WZrS₂Se₂ (space group Pm) was studied in GFN1-xTB (tight binding) (remark: doubtful: it relaxed to a cell whose proportions differ from the given one's by over 8%), where its calculated band gap equals 0.0 eV.